Simulation summary

spinel zinc cobaltite | HSE06+D3 | volume per atom 9 Å^3/atom
Zn2MoO7Te [P21, monoclinic] | B3LYP | calculated direct band gap 5.17 eV
rock-salt cesium fluoride [Fm-3m, cubic] | HSE06+D3 | length of lattice vector a 5.949 Å; vs observed: a = 6 Å (rock-salt)
ZnMn2O4 [I41/amd] | HSE06 | calculated band gap E_g 3.1 eV; vs observed: band gap 1.7 eV (spinel, p-type)